Computed values

low-density non-crystalline InGaZnO4 (mass density 5.53 g/cm³), O atom (bonded to 3 Ga; 2.50 Å from the defect) at an O vacancy holding one H (charge +1; as H on metal; the missing O was bonded to 3 Ga and 1 Zn; nearest metals Ga at 2.1 Å, Zn at 2.2 Å, Ga at 2.4 Å, Ga at 2.5 Å and Ga at 3.1 Å) | r2SCAN (remark: such values missed their lab check; a learned potential made the glass; the structure isn't a minimum in HSE06) | oxygen-17 quadrupolar coupling C_Q: 5.56 MHz | quadrupolar asymmetry parameter ηQ: 0.72